- (1 0 0) B2 Ga1 N3 surface [Imm2], 5.4 Å film: DFT (PBEsol) surface energy per unit area 1.8 J m-2
- wurtzite GaP [P63mc], (10-10) surface, 6.7 Å film: DFT (PBE) surface energy per unit area 0.6 J m-2; vs expt.: GaP (F-43m): surface energy 2.6 J/m² (single crystal, (100) face, indentation bend fracture)
- (1 0 0) Ca1 Ge2 Mn2 surface [I4/mmm], 3.9 Å film: DFT (PBEsol) surface energy per unit area 1.6 J m-2
- Cu3Al4 [C2/m], (100) surface, 4.3 Å film: EAM (force field) surface energy per unit area 1.2 J m-2
- (11-20) Ca1 Cd2 P2 surface [P-3m1], 4.3 Å film: DFT (PBEsol) surface energy per unit area 0.8 J m-2
- (0 1 0) Co1 Fe2 surface [Cmmm], 11.8 Å film: DFT-LDA surface energy per unit area 2.9 J m-2
- (1 1 0) Cu3 Ni2 surface [I4/mmm], 7.0 Å film: SevenNet-l3i5 (machine-learned potential) surface energy per unit area 1.7 J m-2
- B20 CoGe [P213], (001) surface, 11.6 Å film: PET-OMAD-S (machine-learned potential) surface energy per unit area 1.5 J m-2
- Mo3Ni [Pm-3m], (111) surface, 4.4 Å film: DFT (PBE) (remark: doubtful: it includes the strain energy of another functional's geometry) surface energy per unit area 2.5 J m-2
- rock-salt ZnO [Fm-3m], (110) surface, 9.1 Å film: DFT (PBEsol) surface energy per unit area 1.6 J m-2
- (0 1 0) Si1 Ti1 surface [Cmmm], 8.4 Å film: AM05 (remark: doubtful: it includes the strain energy of another functional's geometry) surface energy per unit area 1.5 J m-2
- (11-20) Co2 Fe3 Ni1 surface [P-3m1], 6.0 Å film: MEAM (force field) surface energy per unit area 2.2 J m-2
- (0 1 0) Ag1 Cu1 Ge1 Se3 surface [Cm], 6.2 Å film: DFT (PBE) surface energy per unit area 0.2 J m-2
- TiTa2Nb2N5 [C2/m], (100) surface, 6.9 Å film: MACE-MPA-0 (machine-learned potential) surface energy per unit area 1.4 J m-2
- (1 1 0) Al4 Pt1 surface [I4/m], 8.8 Å film: PET-OMAD-S (machine-learned potential) surface energy per unit area 0.8 J m-2
- (0 0 1) Mo surface, 12.6 Å film: optB88-vdW (remark: doubtful: it includes the strain energy of another functional's geometry) surface energy per unit area 3.3 J m-2; vs expt.: Mo (Im-3m): mean surface energy 1.96 J/m² (solid-vapor, at the melting point)